Calculated properties

HgYCsBr₆ in P312, No. 149, P = 2 GPa
functional: PBEsol
mean electronic relative permittivity: 3.855
long-wavelength refractive index (mean over directions): 1.964
birefringence (extraordinary less ordinary index): -0.111

CsGeP in P3m1, No. 156
functional: PBEsol
remark: doubtful
mean electronic relative permittivity: 12.03
long-wavelength refractive index (mean over directions): 3.469

Na₆O₂S in P3̄1m, No. 162
functional: PBEsol
remark: doubtful
mean electronic relative permittivity: 3.670
long-wavelength refractive index (mean over directions): 1.916

Ca6SSe5 in C2/m
functional: PBEsol
mean electronic relative permittivity: 5.740
long-wavelength refractive index (mean over directions): 2.396

InAuTe₂ in I4̄2m, No. 121
functional: r2SCAN
mean electronic relative permittivity: 8.044
long-wavelength refractive index (mean over directions): 2.836
observed: InAuTe2 (amorphous): refractive index = 3.8 (film, at 650 nm)

cadmium cyanamide (CdCN₂) in R3̄m, No. 166, biaxially strained by -0.5% in the (0001) plane
functional: LDA
mean electronic relative permittivity: 4.592
long-wavelength refractive index (mean over directions): 2.143
birefringence (extraordinary less ordinary index): 0.734

AgRb₃Cs₂O₂Te in Pmm2, No. 25
functional: PBEsol
remark: doubtful
mean electronic relative permittivity: 3.663
long-wavelength refractive index (mean over directions): 1.914

RhLiS₂ in P3̄m1, No. 164
functional: r2SCAN+D3(BJ)-ATM
remark: doubtful
mean electronic relative permittivity: 11.90
long-wavelength refractive index (mean over directions): 3.450